Calculated properties

| Compound | Symmetry | Method | Remark | Result |
|---|---|---|---|---|
| Ti-W-Ru compound Ti₃W₂Ru | P4/mmm | DFT-PBEsol | without LO-TO splitting | highest optical phonon frequency at Γ 319 cm^-1 |
| Cd2AlPN4 | Pmn21 | DFT-HSE06 | - | calculated minimum vertical band gap 2.416 eV; hole effective mass (harmonic mean over directions) 1.306 m0 |